Computed values

## gaseous CrF5, name: chromium pentafluoride
ωB97X-D3(BJ) results
smallest chromium–fluorine internuclear separation (central atom to ligand): 1.663 Å
maximum centre-to-ligand Cr–F distance: 1.734 Å
smallest F–Cr–F bond angle: 89 deg
∠(F–Cr–F)_max: 177 deg